Simulation summary

According to r²SCAN+rVV10, a surface Ge atom (bonded to 3 Ge, and to N of the adsorbate; 0.6 Å below the adsorbate-free surface's top heavy atom; one of 2 alike) beside intact adsorbed Zr(NMe2)4 on clean Ge(100)-p(2×2) with buckled dimers (areal coverage of 0.78 per square nanometer) has a shortest bond length Ge-Ge of 2.45 Å, a longest bond length Ge-Ge of 2.54 Å and a bond length Ge-N (to the adsorbate) of 2.01 Å.